Computed values

## interstitial H in amorphous In2O3 (in cells of 150 atoms), charge -1, with H bonded to In at 1.92 Å, In at 1.98 Å, In at 2.34 Å, and 2.43 Å from the nearest O
DFT (r2SCAN) results
remark: a learned potential made the glass; this method's wavenumbers just missed their lab check
highest-frequency H vibrational mode (harmonic): 1386 cm-1
Bader charge on H: -0.49 e

## HfZrO4 in Pc, La on Hf's site next to Ti on Hf's site, polar orthorhombic phase, Hf and Zr in alternate (001) planes, charge 0, spin 1/2, about C1 symmetry, nucleus: Ti with 7 O at 1.86 to 2.40 Å, part of the defect, 2.16 Å from the atom with the most spin
DD-PBE0 on HSE06 geometries results
remark: a lower, rearranged state exists
N↑ − N↓ in the atom's Voronoi cell: -0.034 electrons

## the reaction Ni(tmeda)Cl2* → NiCl2* + tmeda* on Al/Ni-terminated NiAl(110) precovered with 6.1 Cl per nm², 1.64 nm² cell, tmeda: tetramethylethylenediamine
harmonic transition-state theory on optB88-vdW//rev-vdW-DF2 results
remark: the same calculation in rev-vdW-DF2 missed its lab check on clean surfaces' barriers; the barrier may be too high, as the path starts above the reactants' lowest state; the search may have missed a lower arrangement of the layer; the path may rise further; only an estimate, as no saddle converged; may be too fast, as any rise to the separated fragments isn't counted
log10(k_1/s⁻¹), forward step, T = 200 °C: 4.4
log10(k_1/s⁻¹), forward step, T = 300 °C: 5.8
log10(k_1/s⁻¹), forward step, T = 400 °C: 6.8

## a-La2O3, reaction La-O + H2 → La-H + H-O of one molecule with one La-O bond, single reaction site chosen for low E_TS and low E_product, 2.39 Å bond, first shell of attacked La: 6 O, of leaving O: 3 La, θ at O = 105° and 106° relative to the bond
transition-state theory on r2SCAN+rVV10 results
remark: not checked against measurements; a learned potential made the glass; the attacked bond doesn't fully break; no tunnelling or back reaction
log10 of the frequency factor in s⁻¹ at 25 °C, zero-point term included: 13.5
log10 of the frequency factor in s⁻¹ at 400 °C, zero-point term included: 13.0
log10 of the frequency factor in s⁻¹ at 900 °C, zero-point term included: 12.7